{"formula": "monoclinic CuAsBr4", "sg": "C2/m, No. 12", "case": "at a pressure of 1.5 GPa", "xc": "PBE+D3", "volume [Å³/atom]": 25}